Computed values

Within r2SCAN+rVV10, the rhombohedral CdCN2 (01-12)/kesterite Cu2ZnSnS4 (100) interface is found to have a work of separation of 0.345 J/m², a shortest distance across of 1.79 Å and an interface dipole of -1.06 eV.

the orthorhombic CuTe (001)/orthorhombic Ge2ON2 (110) interface was studied in r2SCAN+rVV10 (remark: this method failed a lab check: work of separation), where its work of separation equals 0.373 J/m².

Within r2SCAN+rVV10, Fm-3m Al(111) on I4/mmm Mn2Au(110) is found to have a work of separation of 2.81 J/m², a shortest distance across of 2.69 Å and a contact potential of -0.678 eV.

the fcc Al (100)/cubic HfC (100) interface was studied in r2SCAN+rVV10, where its work of separation equals 2.17 J/m², its shortest distance across equals 2.01 Å and its contact potential equals 0.218 eV.

the rhombohedral KPrO2 (0001)/hexagonal ZnO (10-10) interface was studied in r2SCAN+rVV10, where its work of separation equals 0.368 J/m², its shortest distance across equals 2.87 Å and its interface dipole equals -2.68 eV.

the hexagonal MgTe (10-10)/wurtz-stannite Cu2ZnSiS4 (010) interface was studied in r2SCAN+rVV10, where its work of separation equals 0.337 J/m², its shortest distance across equals 2.64 Å and its interface dipole equals 0.581 eV.

I4/mcm Cr5B3(001) on Fm-3m Cu(100) was studied in r2SCAN+rVV10, where its work of separation equals 4.07 J/m², its shortest distance across equals 1.91 Å and its contact potential equals 0.909 eV.

the tetragonal SrHCl (001)/TiO2 (100) (P4_2/mnm) interface was studied in r2SCAN+rVV10, where its work of separation equals 0.178 J/m², its shortest distance across equals 2.85 Å and its interface dipole equals 0.106 eV.